First-principles data

Q: What does LAK on r²SCAN geometries give for 3C-SiC (F-43m) with Se on 1.56% of the C sites (7.6×10²⁰ cm⁻³) (periodic array of neutral dopants, at the undoped r2SCAN lattice, no spin-orbit coupling) (remark: the same calculation in HSE06 missed its lab check)?
A: The electron effective mass from the plasma frequency (undoped host, rigid bands, same n) is 0.379 mₑ and the bare plasma frequency ωp of the pristine host under rigid-band n-type doping to the same carrier density is 2.34 eV.

Q: What does r2SCAN give for tantalum-doped cubic SrTiO₃ (space group Pm-3m), 6.25% Ti-site substitution, 1.0×10²¹ cm⁻³ (regularly spaced neutral dopants, constrained to the pristine r2SCAN cell, no SO coupling) (remark: the same calculation in HSE06 missed its lab check; forms that distort the whole host were lower)?
A: The electron effective mass from the plasma frequency (undoped host, rigid bands, same n) is 0.737 mₑ and the bare plasma frequency ωp of the pristine host under rigid-band n-type doping to the same carrier density is 1.40 eV.

Q: What does TASK on r²SCAN geometries give for selenium-doped cubic BN (space group F-43m), 3.12% N-site substitution, 2.7×10²¹ cm⁻³ (regularly spaced neutral dopants, constrained to the pristine r2SCAN cell, no SO coupling) (remark: the same calculation in HSE06 missed its lab check)?
A: The electron effective mass from the plasma frequency (undoped host, rigid bands, same n) is 0.420 mₑ and the bare plasma frequency ωp of the pristine host under rigid-band n-type doping to the same carrier density is 2.95 eV.

Q: What does LAK on r²SCAN+rVV10 geometries give for 2H-stacked MoS₂ (P63/mmc) in which nitrogen substitutes for 1.56% of the sulfur atoms (impurity density 5.8×10²⁰ cm⁻³) (ordered uncharged dopants in a bulk layered crystal, r2SCAN+rVV10-optimized lattice of the undoped material, spin-orbit effects ignored) (remark: the same calculation in HSE06 missed its lab check)?
A: The rigid-band m*_opt of the dopant-free host at matched hole concentration is 0.836 mₑ and the unscreened plasma energy of the undoped host in the rigid-band approximation at the same hole concentration is 0.975 eV.

Q: What does r2SCAN give for Si₃Ge (P-4m2) doped with tellurium to 3.8×10²⁰ cm⁻³ (3.12% of the germanium sites) (neutral dopants arranged periodically in an ordered alloy, fixed undoped r2SCAN cell, without spin-orbit interaction) (remark: the same calculation in HSE06 missed its lab check)?
A: The electron effective mass from the plasma frequency (undoped host, rigid bands, same n) is 0.444 mₑ and the bare plasma frequency ωp of the pristine host under rigid-band n-type doping to the same carrier density is 1.53 eV.

Q: What does TASK on r²SCAN geometries give for AlP (space group F-43m) doped with 3.8×10²⁰ cm⁻³ C occupying 1.56% of the P sublattice (regularly spaced neutral dopants, constrained to the pristine r2SCAN cell, no SO coupling) (remark: the same calculation in HSE06 missed its lab check)?
A: The rigid-band m*_opt of the dopant-free host at matched hole concentration is 0.618 mₑ and the unscreened plasma energy of the undoped host in the rigid-band approximation at the same hole concentration is 0.921 eV.

Task: estimate the LAK on r²SCAN+rVV10 geometries result for 2H-stacked MoTe₂ (P63/mmc) in which arsenic substitutes for 1.56% of the tellurium atoms (impurity density 4.1×10²⁰ cm⁻³) (ordered uncharged dopants in a bulk layered crystal, r2SCAN+rVV10-optimized lattice of the undoped material, spin-orbit effects ignored) (remark: the same calculation in HSE06 missed its lab check; the sampled k-points may miss some valleys).
Answer: optical effective mass m*_opt of the dopant-free host with as many holes and a uniform neutralizing background 1.15 mₑ and unscreened ħω_p (undoped host, same hole concentration in jellium) 0.698 eV

Q: What does TASK on r²SCAN+rVV10 geometries give for 2H-stacked MoS₂ (P63/mmc) in which tantalum substitutes for 3.12% of the molybdenum atoms (impurity density 5.8×10²⁰ cm⁻³) (ordered uncharged dopants in a bulk layered crystal, r2SCAN+rVV10-optimized lattice of the undoped material, spin-orbit effects ignored) (remark: the same calculation in HSE06 missed its lab check)?
A: The optical effective mass m*_opt of the dopant-free host with as many holes and a uniform neutralizing background is 0.813 mₑ and the unscreened ħω_p (undoped host, same hole concentration in jellium) is 0.989 eV.

Q: What does TASK on r²SCAN geometries give for GaAlAs2 (P-4m2) with Mg on 3.12% of the Ga sites (3.4×10²⁰ cm⁻³) (ordered alloy, periodic array of neutral dopants, at the undoped r2SCAN lattice, no spin-orbit coupling) (remark: the same calculation in HSE06 missed its lab check)?
A: The rigid-band m*_opt of the dopant-free host at matched hole concentration is 0.464 mₑ and the unscreened plasma energy of the undoped host in the rigid-band approximation at the same hole concentration is 1.01 eV.

Task: estimate the LAK on r²SCAN geometries result for Se-doped BP (F-43m, 3.12% of P sites substituted, 1.3×10²¹ cm⁻³) (regularly spaced neutral dopants, constrained to the pristine r2SCAN cell, no SO coupling) (remark: the same calculation in HSE06 missed its lab check).
Answer: electron effective mass from the plasma frequency (undoped host, rigid bands, same n) 0.416 mₑ and bare plasma frequency ωp of the pristine host under rigid-band n-type doping to the same carrier density 2.11 eV

Q: What does TASK on r²SCAN geometries give for α-Ga2O3 (R-3c) with H on 2.08% of the O sites (1.3×10²¹ cm⁻³) (periodic array of neutral dopants, at the undoped r2SCAN lattice, no spin-orbit coupling) (remark: the same calculation in HSE06 missed its lab check)?
A: The electron effective mass from the plasma frequency (undoped host, rigid bands, same n) is 0.447 mₑ and the bare plasma frequency ωp of the pristine host under rigid-band n-type doping to the same carrier density is 2.00 eV.

Q: What does TASK on r²SCAN geometries give for Mg-doped AlAs (F-43m, 6.25% of Al sites substituted, 1.4×10²¹ cm⁻³) (regularly spaced neutral dopants, constrained to the pristine r2SCAN cell, no SO coupling) (remark: the same calculation in HSE06 missed its lab check)?
A: The rigid-band m*_opt of the dopant-free host at matched hole concentration is 0.575 mₑ and the unscreened plasma energy of the undoped host in the rigid-band approximation at the same hole concentration is 1.81 eV.

Q: What does TASK on r²SCAN geometries give for 1.4×10²¹ cm⁻³ Be-doped InAlP₂ (P-4m2 host, Al-site dopant fraction 12.5%) (neutral dopants arranged periodically in an ordered alloy, fixed undoped r2SCAN cell, without spin-orbit interaction) (remark: the same calculation in HSE06 missed its lab check)?
A: The rigid-band m*_opt of the dopant-free host at matched hole concentration is 0.676 mₑ and the unscreened plasma energy of the undoped host in the rigid-band approximation at the same hole concentration is 1.67 eV.

Task: estimate the LAK on r²SCAN geometries result for SiGe (space group F-43m) doped with 7.3×10²⁰ cm⁻³ Be occupying 3.12% of the Ge sublattice (neutral dopants arranged periodically in an ordered alloy, fixed undoped r2SCAN cell, without spin-orbit interaction) (remark: the same calculation in HSE06 missed its lab check).
Answer: rigid-band m*_opt of the dopant-free host at matched hole concentration 0.363 mₑ and unscreened plasma energy of the undoped host in the rigid-band approximation at the same hole concentration 2.36 eV

Q: What does HSE06 on r²SCAN geometries give for Si3Ge (P-4m2) with Sb on 1.04% of the Si sites (3.8×10²⁰ cm⁻³) (ordered alloy, periodic array of neutral dopants, site beside 2 Si and 2 Ge, at the undoped r2SCAN lattice, site symmetry mm2, no spin-orbit coupling) (remark: this method missed its lab check; another form is close in energy, and other methods may prefer it; the sampled k-points may miss some valleys)?
A: The optical effective mass m*_opt of the dopant-free host with as many extra electrons and a uniform neutralizing background is 0.419 mₑ and the Drude plasma frequency of the pristine host with the same electron concentration and a uniform compensating background is 1.11 eV.

Task: estimate the LAK on r²SCAN geometries result for AlSb (space group F-43m) doped with 5.4×10²⁰ cm⁻³ Cd occupying 3.12% of the Al sublattice (periodically arranged neutral impurities, cell dimensions from r2SCAN+rVV10 for the undoped crystal, no spin-orbit interaction) (remark: the same calculation in HSE06 missed its lab check).
Answer: rigid-band m*_opt of the dopant-free host at matched hole concentration 0.421 mₑ and unscreened plasma energy of the undoped host in the rigid-band approximation at the same hole concentration 1.32 eV

Task: estimate the r2SCAN result for cubic SrTiO₃ (Pm-3m) doped with Y on 3.7% of the Sr sites (6.2×10²⁰ cm⁻³) (regularly spaced neutral dopants, constrained to the pristine r2SCAN cell, no SO coupling) (remark: the same calculation in HSE06 missed its lab check; forms that distort the whole host were lower).
Answer: electron effective mass from the plasma frequency (undoped host, rigid bands, same n) 0.714 mₑ and bare plasma frequency ωp of the pristine host under rigid-band n-type doping to the same carrier density 1.10 eV

Q: What does TASK on r²SCAN geometries give for InAlP₂ (P-4m2) doped with cadmium to 3.4×10²⁰ cm⁻³ (3.12% of the indium sites) (neutral dopants arranged periodically in an ordered alloy, fixed undoped r2SCAN cell, without spin-orbit interaction) (remark: the same calculation in HSE06 missed its lab check)?
A: The optical effective mass m*_opt of the dopant-free host with as many holes and a uniform neutralizing background is 0.581 mₑ and the unscreened ħω_p (undoped host, same hole concentration in jellium) is 0.898 eV.

Task: estimate the LAK on r²SCAN geometries result for BP (F-43m) with Ge on 6.25% of the P sites (2.7×10²¹ cm⁻³) (periodic array of neutral dopants, at the undoped r2SCAN lattice, no spin-orbit coupling) (remark: the same calculation in HSE06 missed its lab check).
Answer: rigid-band m*_opt of the dopant-free host at matched hole concentration 0.449 mₑ and unscreened plasma energy of the undoped host in the rigid-band approximation at the same hole concentration 2.87 eV

Task: estimate the LAK on r²SCAN geometries result for GaP (space group F-43m) doped with 3.9×10²⁰ cm⁻³ C occupying 1.56% of the P sublattice (regularly spaced neutral dopants, constrained to the pristine r2SCAN cell, no SO coupling) (remark: the same calculation in HSE06 missed its lab check).
Answer: rigid-band m*_opt of the dopant-free host at matched hole concentration 0.473 mₑ and unscreened plasma energy of the undoped host in the rigid-band approximation at the same hole concentration 1.06 eV

Task: estimate the TASK on r²SCAN geometries result for Te_P-doped InAlP₂ (P-4m2) at 3.12% site fraction, 6.8×10²⁰ Te/cm³ (neutral dopants arranged periodically in an ordered alloy, fixed undoped r2SCAN cell, without spin-orbit interaction) (remark: the same calculation in HSE06 missed its lab check; the sampled k-points may miss some valleys).
Answer: optical effective mass m*_opt of the dopant-free host with as many extra electrons and a uniform neutralizing background 0.472 mₑ and Drude plasma frequency of the pristine host with the same electron concentration and a uniform compensating background 1.41 eV

Q: What does r²SCAN on r²SCAN+rVV10 geometries give for 2H-stacked MoTe₂ (P63/mmc) in which vanadium substitutes for 4.17% of the molybdenum atoms (impurity density 5.4×10²⁰ cm⁻³) (ordered uncharged dopants in a bulk layered crystal, r2SCAN+rVV10-optimized lattice of the undoped material, spin-orbit effects ignored) (remark: the same calculation in HSE06 missed its lab check; the sampled k-points may miss some valleys)?
A: The optical effective mass m*_opt of the dopant-free host with as many holes and a uniform neutralizing background is 1.25 mₑ and the unscreened ħω_p (undoped host, same hole concentration in jellium) is 0.772 eV.

Q: What does LAK on r²SCAN geometries give for InAlP₂ (P-4m2) doped with cadmium to 3.4×10²⁰ cm⁻³ (3.12% of the aluminum sites) (neutral dopants arranged periodically in an ordered alloy, fixed undoped r2SCAN cell, without spin-orbit interaction) (remark: the same calculation in HSE06 missed its lab check)?
A: The rigid-band m*_opt of the dopant-free host at matched hole concentration is 0.636 mₑ and the unscreened plasma energy of the undoped host in the rigid-band approximation at the same hole concentration is 0.859 eV.